DFT results

VTiO4 (space group Pmma)
functional: PBEsol
net magnetization: 0.16 μB per atom

MnTiTe4 (space group P-3m1), neutral titanium monovacancy, 24 atoms per supercell, pure elements as reference
functional: r2SCAN
remark: doubtful: it includes the strain energy of another functional's geometry
formation energy: 3.76 eV